Relaxed structures from a DFT study of the reaction Rh(CH2CHCHCH2)(Cp)* → Rh(Cp)* + CH2CHCHCH2* on Rh(211) precovered with 1.7 (Cp) per nm²

They can include metastable forms and reference structures, such as a clean host or a free molecule. Learned potentials proposed many of the starting structures, and made any amorphous part.

A slab (C15H15Rh120), relaxed in rev-vdW-DF2 with the first 60 atoms held:
150
Lattice="13.4753 0 0 -2.6951 13.2031 0 0 0 25" pbc="T T F"
Rh 6.738 0 6
Rh -0.27 1.32 6
Rh 6.199 2.641 6
Rh -0.808 3.961 6
Rh 5.66 5.281 6
Rh -1.347 6.601 6
Rh 5.121 7.922 6
Rh -1.887 9.242 6
Rh 4.582 10.562 6
Rh -2.426 11.883 6
Rh 2.156 0.44 6.778
Rh 8.624 1.76 6.778
Rh 1.617 3.081 6.778
Rh 8.085 4.401 6.778
Rh 1.078 5.721 6.778
Rh 7.546 7.042 6.778
Rh 0.539 8.362 6.778
Rh 7.007 9.682 6.778
Rh 0 11.002 6.778
Rh 6.468 12.323 6.778
Rh 11.05 0.88 7.556
Rh 4.043 2.2 7.556
Rh 10.511 3.521 7.556
Rh 3.504 4.841 7.556
Rh 9.972 6.161 7.556
Rh 2.965 7.482 7.556
Rh 9.433 8.802 7.556
Rh 2.426 10.122 7.556
Rh 8.894 11.443 7.556
Rh 1.887 12.763 7.556
Rh 0 0 8.334
Rh 6.468 1.32 8.334
Rh -0.539 2.641 8.334
Rh 5.929 3.961 8.334
Rh -1.078 5.281 8.334
Rh 5.39 6.601 8.334
Rh -1.617 7.922 8.334
Rh 4.851 9.242 8.334
Rh -2.156 10.562 8.334
Rh 4.312 11.883 8.334
Rh 8.894 0.44 9.112
Rh 1.887 1.76 9.112
Rh 8.355 3.081 9.112
Rh 1.347 4.401 9.112
Rh 7.816 5.721 9.112
Rh 0.808 7.042 9.112
Rh 7.277 8.362 9.112
Rh 0.27 9.682 9.112
Rh 6.738 11.002 9.112
Rh -0.269 12.323 9.112
Rh 4.312 0.88 9.89
Rh 10.78 2.2 9.89
Rh 3.773 3.521 9.89
Rh 10.241 4.841 9.89
Rh 3.234 6.161 9.89
Rh 9.702 7.482 9.89
Rh 2.695 8.802 9.89
Rh 9.163 10.122 9.89
Rh 2.156 11.443 9.89
Rh 8.624 12.763 9.89
Rh 6.188 2.636 10.645
Rh 4.024 13.198 10.648
Rh 13.186 1.316 10.687
Rh 12.645 3.954 10.669
Rh 5.641 5.282 10.656
Rh 12.109 6.597 10.655
Rh 5.105 7.922 10.653
Rh 11.572 9.238 10.656
Rh 4.565 10.556 10.656
Rh 11.028 11.879 10.674
Rh 2.114 0.438 11.405
Rh 8.596 1.756 11.394
Rh 1.578 3.073 11.408
Rh 8.063 4.404 11.393
Rh 1.052 5.705 11.397
Rh 7.526 7.053 11.413
Rh 0.52 8.348 11.389
Rh 6.986 9.665 11.421
Rh -0.022 10.999 11.382
Rh 6.443 12.304 11.4
Rh 11.057 0.875 12.168
Rh 4.021 2.226 12.206
Rh 10.519 3.528 12.181
Rh 3.499 4.835 12.187
Rh 9.976 6.179 12.192
Rh 2.966 7.46 12.198
Rh 9.436 8.8 12.187
Rh 2.423 10.106 12.173
Rh 8.91 11.424 12.2
Rh 1.876 12.776 12.172
Rh 6.448 1.329 13.024
Rh 5.919 3.962 12.989
Rh -1.082 5.297 13.036
Rh 5.4 6.609 13.007
Rh -1.612 7.927 13.037
Rh 4.837 9.229 13.03
Rh -2.136 10.545 13.026
Rh 4.29 11.88 13.021
Rh 12.923 2.653 13.249
Rh 10.772 13.156 13.235
Rh 8.807 0.436 13.687
Rh 1.886 1.748 13.724
Rh 8.303 3.076 13.693
Rh 1.333 4.43 13.679
Rh 7.797 5.686 13.673
Rh 0.801 7.049 13.699
Rh 0.263 9.671 13.692
Rh 6.674 11.004 13.683
Rh -0.242 12.285 13.686
Rh 7.216 8.35 13.835
Rh 4.294 0.832 14.411
Rh 10.634 2.159 14.425
Rh 10.166 4.808 14.404
Rh 2.636 8.807 14.414
Rh 2.12 11.417 14.408
Rh 8.449 12.768 14.408
Rh 3.792 3.515 14.541
Rh 3.236 6.164 14.477
Rh 9.636 7.441 14.465
Rh 9.099 10.113 14.452
C 0.142 0.149 15.46
C 0.818 1.473 15.474
C -0.284 2.475 15.47
H -0.093 3.499 15.812
H -2 12.467 15.795
C 12.243 0.344 15.977
C 11.972 1.802 15.977
C 7.388 8.409 16
H 6.151 4.463 16.1
H 1.63 1.588 16.215
C 5.071 4.546 16.206
C 4.344 5.817 16.284
C 8.449 7.415 16.281
H 6.351 8.225 16.301
C 8.004 9.729 16.271
C 2.96 5.495 16.525
H 4.832 6.761 16.526
C 4.201 3.482 16.616
C 2.876 4.032 16.599
H 8.23 6.39 16.584
C 9.675 8.107 16.563
C 9.399 9.542 16.554
H 7.413 10.596 16.569
H 11.415 2.253 16.814
H 9.19 12.927 16.814
H 1.977 3.5 16.905
H 4.503 2.498 16.972
H 2.216 6.151 16.978
H 10.558 7.671 17.03
H 10.059 10.275 17.02
